Calculated properties

Hf(MeCp)2Me(OMe) adsorbed on Si(100)-(2×1), with one H on each dimer atom, coverage 0.42 per nm², intact / ωB97M-V//r²SCAN+rVV10 (remark: not checked against measurements) / adsorption energy (negative if bound): -0.80 eV
BH2OC(CH3)(CHC(CH3)(O)) adsorbed on Mo(111) / optB88-vdW//rev-vdW-DF2 (remark: the same calculation in rev-vdW-DF2 missed its lab check) / adsorption energy (negative if bound): -2.85 eV / formation energy (against BH3(g), H2O(g), CH4(g) and H2(g)): 0.62 eV
AlHMe2 adsorbed on fluorinated monoclinic HfO2(-111), with 18.3 F per nm², not dissociated, surface concentration 0.76E14 cm-2 / RPBE-D3//r²SCAN+rVV10 (remark: not checked against measurements; counts from the monomer, though the vapour can be largely dimers; the surface is metastable, as it has a lower form; at best metastable, as a reacted form is lower in r2SCAN+rVV10; a bond of the surface opens) / adsorption energy (negative if bound): -1.36 eV
C₂H₂ on Rh(111) with 15.9 preadsorbed Si atoms per nm², slab area 1.01 × 10⁻¹⁴ cm² per cell / RPBE//rev-vdW-DF2 (remark: the same calculation in rev-vdW-DF2 missed its lab check on clean surfaces) / adsorption energy (negative if bound): -1.42 eV / change in adsorption energy from the clean surface (positive if weaker): 0.68 eV
adsorbed CH₃N(CH₃)CH₂C(CH₃)O on Si-terminated NiSi₂(111) / RPBE//rev-vdW-DF2 (remark: the same calculation in rev-vdW-DF2 missed its lab check) / adsorption energy (negative if bound): -0.32 eV / formation energy (against CH4(g), H2O(g), NH3(g) and H2(g)): 6.05 eV
CH3I adsorbed on Si-terminated Mo3Si(110) / optB88-vdW//rev-vdW-DF2 (remark: the same calculation in rev-vdW-DF2 missed its lab check) / adsorption energy (negative if bound): -0.79 eV / formation energy (against CH4(g), HI(g) and H2(g)): -0.15 eV
XeF2 adsorbed on bare amorphous InGaZnO4, coverage 0.86 per nm², intact / rev-vdW-DF2//r²SCAN+rVV10 (remark: not checked against measurements; one small patch, and a learned potential made the glass; at best metastable, as a reacted form is lower in r2SCAN+rVV10) / adsorption energy (negative if bound): -0.74 eV
TaCl5 adsorbed on hydroxylated anatase TiO2(001), with 4.7 terminal OH per nm², coverage 0.78 per nm², intact / ωB97M-V//r²SCAN+rVV10 (remark: not checked against measurements; the real surface's reconstruction is left out) / adsorption energy (negative if bound): -1.65 eV
Hf(NEtMe)4 adsorbed on Si0.5Ge0.5(100)-(2×1), with one H on each dimer atom, not dissociated, surface concentration 0.41E14 cm-2 / HSE06-D3//r²SCAN+rVV10 (remark: not checked against measurements; one random arrangement of the alloy) / adsorption energy (negative if bound): -0.92 eV
imidazole adsorbed on amorphous SiO2 with 4.1 Si-CH3 per nm², not dissociated, surface concentration 0.69E14 cm-2 / HSE06-D3//r²SCAN+rVV10 (remark: not checked against measurements; one small patch, and a learned potential made the glass) / adsorption energy (negative if bound): -0.78 eV
trisilylamine adsorbed on bare Cu2O(111), not dissociated, surface concentration 0.81E14 cm-2 / ωB97M-V//r²SCAN+rVV10 (remark: not checked against measurements; partly dissociated, with a bond stretched by over 18%; the surface is metastable, as it has a lower form; at best metastable, as a reacted form is lower in r2SCAN+rVV10) / adsorption energy (negative if bound): -1.94 eV
HCl adsorbed on Ni/Si-terminated NiSi(111) precovered with 2.6 Si per nm², 1.16 nm² cell / RPBE//rev-vdW-DF2 (remark: the same calculation in rev-vdW-DF2 missed its lab check on clean surfaces) / adsorption energy (negative if bound): 0.04 eV / change in adsorption energy from the clean surface (positive if weaker): 0.00 eV
Ta(NMe2)5 adsorbed on a free monolayer of MoS2, with one top S in 16 missing, not dissociated, surface concentration 0.72E14 cm-2 / rev-vdW-DF2//r²SCAN+rVV10 (remark: not checked against measurements; the gap nearly closes, so it's sensitive to the cell and method) / adsorption energy (negative if bound): -0.85 eV
EtOH adsorbed on fluorinated α-Al2O3(0001), with 15.3 bridging F per nm², coverage 0.73 per nm², intact / HSE06-D3//r²SCAN+rVV10 (remark: not checked against measurements) / adsorption energy (negative if bound): -0.29 eV
SiBr₂Cl₂ adsorbed on Si-terminated t-MoSi₂(112) / optB88-vdW//rev-vdW-DF2 (remark: the same calculation in rev-vdW-DF2 missed its lab check) / adsorption energy (negative if bound): -0.60 eV / formation energy (against HCl(g), SiH4(g), HBr(g) and H2(g)): -3.76 eV
SiMe3(NMe2) adsorbed on TiN(111), with a full layer of NH in the places of the next N, not dissociated, surface concentration 1.08E14 cm-2 / r²SCAN+rVV10 (remark: not checked against measurements; an idealized termination) / adsorption energy (negative if bound): -0.66 eV
cyclo[CH(SiCl₃)CHCHCHCH] adsorbate on the Si-terminated (111) surface of CoSi₂ / r²SCAN+rVV10//rev-vdW-DF2 (remark: the same calculation in rev-vdW-DF2 missed its lab check) / adsorption energy (negative if bound): -0.87 eV / formation energy (against HCl(g), SiH4(g), CH4(g) and H2(g)): 3.21 eV
atomic O adsorbed on bare wurtzite ZnO(10-10), 0.75 adsorbates per nm² / rev-vdW-DF2//r²SCAN+rVV10 (remark: not checked against measurements; a bond of the surface opens) / adsorption energy (negative if bound): -2.15 eV / adsorption energy (against half a free O2 molecule): 0.93 eV
iPrOH adsorbed on bare Co(0001), not dissociated, surface concentration 1.19E14 cm-2 / vdW-DF2 (remark: the same calculation in r2SCAN+rVV10 missed its lab check) / adsorption energy (negative if bound): -0.51 eV
AlF₃ adsorbed on CoAl(110) exposing both Al and Co atoms / RPBE//rev-vdW-DF2 (remark: the same calculation in rev-vdW-DF2 missed its lab check) / adsorption energy (negative if bound): -1.21 eV / formation energy (against Al(s), HF(g) and H2(g)): -4.72 eV
Sc(Me-amd)Cp2 adsorbed on Al/Sc-terminated Al3Sc(111), Me-amd: N,N'-dimethylacetamidinate / r²SCAN+rVV10//rev-vdW-DF2 (remark: the same calculation in rev-vdW-DF2 missed its lab check) / adsorption energy (negative if bound): -1.29 eV / formation energy (against Sc(s), CH4(g), NH3(g) and H2(g)): 12.98 eV
H₂S adsorbate on NH₂/NH-terminated β-Si₃N₄(0001) (6.0 NH₂ nm⁻², 6.0 NH nm⁻²), not dissociated, surface concentration 0.67E14 cm-2 / RPA+rSE@PBEsol//r²SCAN+rVV10 (remark: not checked against measurements) / adsorption energy (negative if bound): -0.26 eV
adsorbed cyclo[C(CH₂CH₃)CH₂CH₂CH₂CH] on the Si-terminated IrSi(011) surface (axes b < a < c) / rev-vdW-DF2 (remark: this method missed its lab check) / adsorption energy (negative if bound): -1.24 eV / formation energy (against CH4(g) and H2(g)): 4.64 eV
NH₃ on clean α-MoO₃(010), not dissociated, surface concentration 0.77E14 cm-2 / ωB97M-V//r²SCAN+rVV10 / adsorption energy (negative if bound): -0.37 eV
iPrOH adsorbed on bare Ti(0001), not dissociated, surface concentration 0.84E14 cm-2 / rev-vdW-DF2 (remark: the same calculation in r2SCAN+rVV10 missed its lab check; the program warned about an electronic state; at best metastable, as a reacted form is lower in r2SCAN+rVV10) / adsorption energy (negative if bound): -1.23 eV
SiCl4 adsorbed on Si-terminated PtSi(011) (axes b < a < c) precovered with 15.8 Si per nm², 1.58 nm² cell / r²SCAN+rVV10//rev-vdW-DF2 (remark: the same calculation in rev-vdW-DF2 missed its lab check on clean surfaces; the search may have missed a lower arrangement of the layer) / adsorption energy (negative if bound): -0.45 eV / change in adsorption energy from the clean surface (positive if weaker): -0.01 eV
HF adsorbed on Ru(0001)-(2×2)-O with 0.25 ML O in hcp hollows, not dissociated, surface concentration 0.99E14 cm-2 / RPA@PBEsol//r²SCAN+rVV10 (remark: not checked against measurements) / adsorption energy (negative if bound): -0.28 eV
adsorbed CH₄ on Ir(111) with preadsorbed CH at 7.8 per nm², slab area 1.03 × 10⁻¹⁴ cm² per cell / r²SCAN+rVV10//rev-vdW-DF2 (remark: the same calculation in rev-vdW-DF2 missed its lab check on clean surfaces) / adsorption energy (negative if bound): -0.19 eV / change in adsorption energy from the clean surface (positive if weaker): -0.01 eV
C₂H₄ on the fluorinated β-Ga₂O₃(010) surface carrying 2.9 terminal and 8.7 bridging F atoms per nm², not dissociated, surface concentration 0.73E14 cm-2 / RPBE-D3//r²SCAN+rVV10 (remark: not checked against measurements; the surface is metastable, as it has a lower form; a bond of the surface opens) / adsorption energy (negative if bound): -0.50 eV
Zn(C2H5)(dmap) adsorbed on Cu(111), dmap: 1-dimethylamino-2-propoxide / optB88-vdW//rev-vdW-DF2 (remark: the same calculation in rev-vdW-DF2 missed its lab check) / adsorption energy (negative if bound): -1.69 eV / formation energy (against Zn(s), CH4(g), H2O(g), NH3(g) and H2(g)): 4.59 eV
NH3 adsorbed on fluorinated rutile SnO2(110), with 4.7 terminal F and 4.7 bridging F per nm², coverage 0.78 per nm², intact / RPA+rSE@PBEsol//r²SCAN+rVV10 (remark: not checked against measurements; depends on the slab's thickness) / adsorption energy (negative if bound): -1.19 eV